First-principles data

Calculations on a Si atom (bonded to 3 O at 1.62 to 1.67 Å and 1 Si at 2.48 Å; 1.4 Å from the defect's centre; 4.4 Å into the amorphous SiO2 from the interface) at an O vacancy (charge 0; 5.4 Å into the amorphous SiO2 from the interface) in a stack of 4H-SiC(1$\bar{1}$00)/SiO$_{2}$ interface structure with r2SCAN ΔSCF on HSE06 geometries (remark: atoms' shifts narrowly missed their lab check; one small model of the interface; the frozen core made Si's shifts 12% too large in test molecules; includes this model's interface dipole) yield a Si 2p core-level shift relative to the mean binding energy inside defect-free 4H-SiC of 1.91 eV.